[optPBE-vdW] PbSiGe2 in C2/m, No. 12, uniaxial [010] strain of +1%: electronic density of states near the Fermi level (within about 0.2 eV) = 0.076 states/eV per atom
[optB88-vdW] TiVMoRu in F-43m: electronic density of states near the Fermi level (within about 0.2 eV) = 0.778 states/eV per atom, mean carrier speed at the Fermi energy = 4.098 10⁵ m/s
[PBEsol+SOC] KSmSe2 (potassium samarium selenide) in R-3m, No. 166, external pressure of 1.5 GPa: electronic density of states near the Fermi level (within about 0.2 eV) = 2.061 states/eV per atom, highest spin magnetic moment among all atomic sites = 5.145 μ_B, largest absolute orbital contribution to an atom's magnetic moment = 1.976 μ_B
[LDA] Sc2Ni2Si in Immm: electronic density of states near the Fermi level (within about 0.2 eV) = 0.821 states/eV per atom
[r²SCAN] intermetallic Hf5Ru3 in P4/mmm, No. 123: electronic density of states near the Fermi level (within about 0.2 eV) = 0.641 states/eV per atom
[HISS] SnSbAs2 in Cm, No. 8: electronic density of states near the Fermi level (within about 0.2 eV) = 0.374 states/eV per atom, mean carrier speed at the Fermi energy = 10.74 10⁵ m/s
[GGA-PBEsol] L10 TaIr: electronic density of states near the Fermi level (within about 0.2 eV) = 0.720 states/eV per atom, mean carrier speed at the Fermi energy = 6.494 10⁵ m/s, Hill shear modulus = 121.3 GPa, Hill-averaged Young's modulus = 320.5 GPa, C11 = 491.0 GPa, C12 = 167.1 GPa
[GGA-PBEsol] Ti4IrAg in P4/mmm, at 8 GPa: electronic density of states near the Fermi level (within about 0.2 eV) = 0.511 states/eV per atom